DFT results

DFT (r2SCAN) run on BaTaRuAs2 (space group I-4m2), Al substituting for As, 1 in 10 finished: density of states within about 0.4 eV of the Fermi level = 0.419 states/eV per atom
SCAN run on orthorhombic GaAl5P3As3 (space group Pmm2), neutral point defect P_Al (site 5 of 5), 24-atom cell, from the pure elements (remark: doubtful: it includes the strain energy of another functional's geometry) finished: formation energy = 3.1 eV
hybrid DFT (HSE06) run on tetragonal Zr3Mn2Au (space group P4/mmm), neutral point defect Mn_Zr (13-fold site), 24-atom cell, from the pure elements (remark: doubtful: it includes the strain energy of another functional's geometry) finished: formation energy = -5.4 eV
DFT (r2SCAN) run on BaAu3Ge (space group I4mm), (100) surface, 7.1 Å film finished: mean distance to the nearest neighbour = 2.699 Å, distance between the film's outermost nuclei = 4.944 Å, shortest distance between two atoms = 2.473 Å
HISS run on orthorhombic BaYNO(100) surface (space group Pca2_1), 10.7 Å film finished: electron affinity = 1.1 eV
HISS+SOC run on monoclinic Sb2AsS2 (space group C2/m), 2D slab, 1 layer (remark: doubtful: this k-mesh is coarse for a metal) finished: ionization energy = 5.0 eV
SOGGA11 run on Nb6Zr2VCr3 (space group Cmmm) (remark: doubtful: it includes the strain energy of another functional's geometry) finished: formation energy = 0.1 eV/atom
DFT (PBEsol) run on monoclinic Cd5HgS3Te2Se (space group Cm) finished: energy of mixing from Cd5HgS3Te3 and Cd5HgS3Se3 in the Cm structure = -4.326 meV/atom
PBEsol+U run on triclinic NaLiMnS2 (space group P1) finished: largest spin moment on one atom = 4.467 μB
hybrid DFT (HSE06) run on orthorhombic europium(II) iodide (EuI2) (space group Pbca), (001) surface, 8.1 Å film finished: largest spin moment on one atom = 6.986 μB
DFT (PBEsol) run on cubic palladium diselenide, point defect Ge_Pd, 1 in 8 finished: substitution energy = 1.0 eV
revPBE0 run on ScVAsPO8 (space group Cm) finished: net magnetic moment = 0.2 μB/atom
hybrid DFT (HSE06) run on hexagonal SrAl2P2 (space group P6_3/mmc) finished: calculated widest gap near the Fermi level = 0.685 eV, calculated gap between filled and empty levels = 0.685 eV
hybrid DFT (HSE06) run on orthorhombic Ta10Ge5Si (space group F222), neutral point defect V_Ta (11-fold site), 32-atom cell, from the pure elements (remark: doubtful: it includes the strain energy of another functional's geometry) finished: formation energy = 2.7 eV
TASK run on cubic Sc2IrAg(110) surface (space group Fm-3m), 9.3 Å film finished: density of states within about 0.2 eV of the Fermi level = 0.565 states/eV per atom
hybrid DFT (HSE06) run on orthorhombic nickel orthovanadate (Ni3V2O8) (space group Cmce), point defect Pt_Ni (site 2 of 2), 1 in 6 (remark: doubtful: the cell isn't fully relaxed) finished: substitution energy = 4.4 eV
DFT-LDA run on cinnabar-type mercuric oxide, point defect Bi_Hg, 1 in 12 finished: substitution energy = -1.3 eV
SOGGA run on inverse Heusler Fe2CoGe, point defect Rh_Fe (next to 4 Fe and 4 Ge), 1 in 16 finished: density of states within about 0.4 eV of the Fermi level = 0.642 states/eV per atom, spin polarisation near the Fermi level = -9.57 %, net spin moment of the cell = 41.03 μB, largest spin moment on one atom = 2.714 μB
r2SCAN+rVV10 run on tetragonal Ti2Pd9Al (space group P4/mmm), point defect Pb_Al, 1 in 4 finished: density of states within about 0.4 eV of the Fermi level = 0.391 states/eV per atom
hybrid DFT (HSE06) run on monoclinic Rb5H3Cl2(100) surface (space group C2/m), 12.5 Å film finished: surface energy = 0.3 J/m2
hybrid DFT (HSE06) run on monoclinic Sn3Ge4Te7 (space group Cm), point defect Al_Sn (site 3 of 3), 1 in 12 finished: calculated gap between filled and empty levels = 0.000 eV
DFT (PBEsol) run on rhombohedral ZnRhF6(10-10) surface (space group R-3), 5.8 Å film finished: electron affinity = 7.8 eV
DFT (r2SCAN) run on Ti3Co2Cu (space group P-3m1), (10-10) surface, 7.2 Å film (remark: doubtful) finished: calculated band gap = 0.0 eV
DFT-LDA run on triclinic Hg2Zn4S3Se3 (space group P1), neutral point defect V_Zn (site 1 of 4), 24-atom cell, from the pure elements (remark: doubtful: it includes the strain energy of another functional's geometry) finished: formation energy = 3.5 eV
hybrid DFT (HSE06) run on monoclinic UAg2Tl2Se4(010) surface (space group C2/m), 4.2 Å film finished: net magnetic moment = 0.2 μB/atom
PET-OMat-S (machine-learned potential) run on orthorhombic WPd2 (space group Immm), neutral point defect Pd_W, 27-atom cell, Pd-rich finished: formation energy = -0.3 eV
vdW-DF3-opt2 run on tetragonal MgHfRh4Zn2 (space group P4/mmm), neutral point defect V_Zn (site 2 of 2), 32-atom cell, from the pure elements (remark: doubtful: it includes the strain energy of another functional's geometry) finished: formation energy = 2.9 eV
hybrid DFT (HSE06) run on rhombohedral Cd5HgTe6 (space group R3), neutral point defect V_Te (site 3 of 4), 24-atom cell finished: calculated widest gap near the Fermi level = 1.254 eV, calculated gap between filled and empty levels = 1.254 eV
SG4 run on tetragonal BeOsSi (space group I4mm) finished: elastic Debye temperature = 627.2 K
HISS run on trigonal RbK5P2(11-20) surface (space group P3m1), 5.7 Å film (remark: doubtful: it includes the strain energy of another functional's geometry) finished: surface energy = 0.2 J/m2
DFT (r2SCAN) run on hexagonal Sc3Pt2Ag3 (space group P-62m) finished: elastic constant C33 = 120.7 GPa, elastic constant C44 = 45.80 GPa, Poisson's ratio (Hill average) = 0.340, longitudinal speed of sound in a polycrystal = 4.081 km/s, transverse speed of sound in a polycrystal = 2.008 km/s, elastic Debye temperature = 252.2 K
SevenNet-l3i5 (machine-learned potential) run on monoclinic Ti3GeO8 (space group P2), neutral point defect V_O (site 3 of 4), 24-atom cell, from the pure elements finished: formation energy = 3.7 eV